First-principles data

Within DFT-r2SCAN, Mg on B's site next to Mg on B's site in h-BN in P63/mmc (at the measured lattice, charge -2, atom: N with 2 B at 1.41 to 1.54 Å and 2 Mg at 1.95 to 2.00 Å, part of the defect) is found to have a Bader charge of N (ground state) of -2.23 e and a change in the Bader charge of N (from the perfect crystal) of -0.01 e.

A surface N atom (bonded to 3 Al, and to C of the adsorbate; level with the adsorbate-free surface's top heavy atom; one of 2 alike) beside reacted hexafluoroacetylacetone (enol) (split into C5H2F5O2 (on Al and N) and F (on Al)) on bare AlN(10-10) (coverage 1.08 per nm²) was studied in r2SCAN on r2SCAN+rVV10 geometries (remark: other products may be lower), where its Bader charge of N (ground state) equals -1.89 e, its Bader charge of N (with the core hole, counting its charge) equals -1.52 e and its range of the initial-state N 1s shifts over the like atoms (highest less lowest) equals 0.12 eV.